DFT results

DFT-r2SCAN predicts that VMoCo₂P₄ in P6̄m2, #187 (remark: doubtful: it includes the strain energy of another functional's geometry) has an E_form of -0.6 eV per atom.
DFT (LDA) predicts that Cs4Pb3GeBr12 in Im-3m (remark: doubtful: it includes the strain energy of another functional's geometry) has an E_form of -1.5 eV per atom.
MACE-MPA-0 (machine-learned potential) predicts that Pt₂SrAs₂ in P4/nmm, #129 has an E_form of -0.8 eV per atom.
rev-vdW-DF2 gives Re₄S₂SeTe₅ in P3m1, #156 an E_form of 0.1 eV per atom.
DFT-r2SCAN gives ordered CdSe₀.₅Te₀.₅ in R3m, #160 an E_form of -0.6 eV per atom.
DFT-r2SCAN gives CsCl-type RuSi in Pm-3m an E_form of -0.6 eV per atom. Experiment gives RuSi (phase not stated) a formation enthalpy of -67 kJ/mol, or -0.347 eV/atom (298 K).
DFT-PBEsol gives HfSiC₂ in P6₃mc, #186 an E_form of -0.1 eV per atom.
DFT (LDA) predicts that SnAlZn₃Ag₃ in Pm, #6 (remark: doubtful: it includes the strain energy of another functional's geometry) has an E_form of 0.1 eV per atom.
PBE+D3(BJ) gives AlBi₂Pd₃I₂ in I4̄m2, #119 an E_form of -0.4 eV per atom.
MACE-MPA-0 (machine-learned potential) gives Mn₂Rh₂SbPb₃ in Pm, #6 an E_form of 0.0 eV per atom.
SevenNet-l3i5 (machine-learned potential) predicts that KCaZrTaO6 in F-43m has an E_form of -2.9 eV per atom.
DFT-PBE predicts that GaAlCO in P63mc has an E_form of -0.7 eV per atom.
DFT-PBE gives ordered CsCl₀.₈I₀.₂ in P4/mmm, #123 an E_form of -1.8 eV per atom.
DFT-r2SCAN gives PdSb₂ in C2/c, #15 (remark: doubtful: it includes the strain energy of another functional's geometry) an E_form of -0.3 eV per atom.
r2SCAN+rVV10 predicts that PbAs₂S₂Te₂ in R3m, #160 (remark: doubtful: it includes the strain energy of another functional's geometry) has an E_form of 0.0 eV per atom.
DFT-r2SCAN gives HgPbTe2 in P4/mmm (remark: doubtful: it includes the strain energy of another functional's geometry) an E_form of -0.2 eV per atom.
DFT-PBEsol predicts that Mn2Ni4HgSi in R-3m has an E_form of -0.2 eV per atom.
DFT-PBE gives SnInAg in P3m1, #156 an E_form of 0.0 eV per atom.
DFT-PBEsol gives ZrTiN2 in Cm an E_form of -1.9 eV per atom.
DFT-PBE gives Ta₂ZrSi₆ in C222, #21 an E_form of -0.5 eV per atom.
MACE-MPA-0 (machine-learned potential) predicts that GaSbPAs in R3m, #160 has an E_form of 0.0 eV per atom.
PET-OMat-S+D3(BJ) (machine-learned potential) gives Rb2CaSnIBr5 in Pmmm an E_form of -1.7 eV per atom.
DFT-PBE gives MoTaC₂ in R3̄m, #166 (remark: doubtful: it includes the strain energy of another functional's geometry) an E_form of -0.3 eV per atom.
SevenNet-0 (machine-learned potential) gives CuPF₄ in R3̄m, #166 an E_form of -1.3 eV per atom.